| Compound | Symmetry | System | Method | Remark | ²⁷Al nuclear quadrupole coupling constant (NQCC) [MHz] | net unpaired spin inside the atomic Voronoi polyhedron [electrons] |
|---|---|---|---|---|---|---|
| α-Al2O3 | R-3c | interstitial H next to interstitial O, charge 0, spin 1/2, about C1 symmetry, nucleus: Al with 6 O at 1.80 to 2.24 Å, 1.8 Å from the atom with the most spin | PBEsol on HSE06 geometries | this charge is never the stable one | 7.79 | -0.003 |